First-principles data

## CsNb10P5S10 [Amm2]
r2SCAN+rVV10 results
theoretical density: 4.35 g cm⁻³
energy above the convex hull of competing phases: 41 meV per atom
E_coh per atom: 5.71 eV per atom
DOS(EF): 0.45 per eV per atom

## Ca3CeAgV3O13 [P-1]
r2SCAN+U results
theoretical density: 4.28 g cm⁻³
energy above the convex hull of competing phases: 29 meV per atom

## perovskite lanthanum vanadite [Pnma]
r2SCAN+U results
theoretical density: 6.51 g cm⁻³
energy above the convex hull of competing phases: -61 meV per atom

## aluminum arsenate [I4_1md]
r2SCAN+rVV10 results
theoretical density: 5.15 g cm⁻³
energy above the convex hull of competing phases: 12 meV per atom
E_coh per atom: 5.26 eV per atom
experimental value: AlAsO4 (trigonal, P3121): density 3.25 g/cm³ (298 K)

## magnesium phosphate [P2_1/c]
r²SCAN results
theoretical density: 3.01 g cm⁻³
energy above the convex hull of competing phases: 32 meV per atom
E_coh per atom: 5.49 eV per atom
experimental value: Mg3(PO4)2 (farringtonite, P21/c): density 2.74 g/cm³ (measured specific gravity)

## Ag5Sb4O12 [R3m]
r²SCAN results
theoretical density: 7.19 g cm⁻³
energy above the convex hull of competing phases: 59 meV per atom
E_coh per atom: 3.83 eV per atom
DOS(EF): 0.12 per eV per atom

## cesium ditungstate [P-1]
r2SCAN+U+rVV10 results
theoretical density: 6.67 g cm⁻³
energy above the convex hull of competing phases: 8 meV per atom

## Ti4W8Au3 [I4mm]
r²SCAN results
theoretical density: 15.46 g cm⁻³
energy above the convex hull of competing phases: 28 meV per atom
E_coh per atom: 6.38 eV per atom
DOS(EF): 0.51 per eV per atom